Computed values

Task: estimate the PBE0-D3(BJ) on r2SCAN+rVV10 geometries result for the reaction Si-O + H2O → Si-OH + H-O of one molecule with one Si-O bond in Si4O5N2 in non-crystalline form (single typical site: bond length 1.61 Å, Si under attack with 3 O and 1 N neighbors, departing O with 2 Si neighbors and a bond angle of 149°) (remark: a learned potential made the glass).
Answer: calculated gap of the cell at Γ (before the molecule comes) 6.73 eV, calculated gap of the cell at Γ (with the molecule beside it, before it reacts) 6.76 eV, calculated gap of the cell at Γ (at the transition state) 6.37 eV and calculated gap of the cell at Γ (in the product) 6.62 eV